| compound | symmetry | functional | highest Stoner factor |
|---|---|---|---|
| Ho2Ni3B6 | Cmmm | linear response in LDA | 0.62 |